First-principles data

Crystal, Symmetry, Case, Functional, Remark, Result
surface decomposition of CH3CHCH2* to CH3CHCH* + H* on the Si termination of Mo5Si3(110), -, -, RPBE//rev-vdW-DF2, -, transition-state energy relative to the adsorbed reactant 0.88 eV; apparent activation energy relative to the gas-phase reactant 0.19 eV
In2O3 in the amorphous phase, -, "O atom (bonded to 3 In; 3.66 Å from the defect) at interstitial H (charge +1; as a hydroxyl; nearest metals In at 2.4 Å, In at 2.7 Å, In at 2.8 Å, In at 2.9 Å and In at 3.7 Å)", DFT-r2SCAN, "not checked against measurements; a learned potential made the glass; without the cell's charged background, about 0.2 eV higher per unit of positive charge; with the core hole its sign may differ", "O 1s binding energy shift without final-state effects, relative to the O average in the defect-free film -0.69 eV; initial-state O 1s core-level shift (CLS) from the same atom's binding energy in the pristine structure 0.02 eV"
Cl-modified Si(100) (10.2 Cl nm⁻² added to the bare p(2×2) buckled-dimer reconstruction), -, "one impact of a neutral 15 eV Ar atom, incident along the normal, aimed at a point 0.1 Å from the highest Si atom, on a line that passes 1.85 Å from Cl 1.0 Å above the top and 0.10 Å from Si at the top, slab at 0 K", PBEsol on r2SCAN geometries, "not checked against measurements; one trajectory, not a mean", "total-energy difference, final state (relaxed slab, departed species at rest) minus initial state (undisturbed slab, free projectile) 2.56 eV"
an N dangling bond (backed by three Ga) near the interface of Si3N4 on the polar faces of GaN, -, "0.8 Å into the GaN from interface 2, the N face, (000-1), of GaN against Si3N4, total charge 0, reaction: N• + H2 → N-H + H", RPBE, one path at one site in one model; not checked against measurements, "ΔE of reaction, isolated reactants to isolated products -0.06 eV"
monoclinic Al7BN8, "Cm, no. 8", "Nb-on-B substitution (Nb_B), an ordered alloy", DFT-r2SCAN, the spin is unsure, "on-site magnetic moment of Nb in the -1 charge state, integrated over the PAW sphere 1.72 μB"
SnH3Cl + AlH3 → SnH4 + AlH2Cl (gas-phase ligand exchange), -, -, r2SCAN-D4//ωB97X-D3(BJ), not checked against measurements, ΔHr(T = 298 K) -82.5 kJ/mol
clean (10-10)-oriented GaN surface, -, "surface Ga atom (bonded to 3 N, and to F of the adsorbate; 0.1 Å below the adsorbate-free surface's top heavy atom; Ga-N 1.89 to 1.99 Å, Ga-adsorbate F 1.92 Å) beside intact adsorbed WF6, coverage 1.01 per nm²", PBEsol ΔSCF on r2SCAN+rVV10 geometries, "its lab check passed, but had no case like this; partly dissociated, with a bond stretched by over 18%", EB(Ga 2p3/2) − EB(substrate Ga 2p3/2) 1.09 eV
"breaking of the silicon-oxygen (Si-O) bond of Si(C6H5)(OH)2-OSiH3, a cluster model of a low-k film or a silane monolayer, by the F⁻ anion in water", -, "3 further explicit waters, etchant at 1 mol/L, associative path", LC-ωPBE-D3(BJ)/SMD//B3LYP-D4, this method missed its lab check; the change with temperature is unreliable, decadic logarithm of the Eyring–Polanyi rate per bond in s⁻¹ at 80 °C with etchant at 1 mol dm⁻³ 1.1